DFT (PBEsol) run on BaAl2HfO6 (P4/mmm, tetragonal) finished: volume per atom = 10.3 Å³/atom
MACE-MPA-0 (machine-learned potential) run on SnHfSiO6 (P2, monoclinic) finished: volume per atom = 20.2 Å³/atom